Calculated properties

Within DFT-r2SCAN, PdAs2 on GaN(0001) is found to have a specific interfacial energy of 1.90 J/m².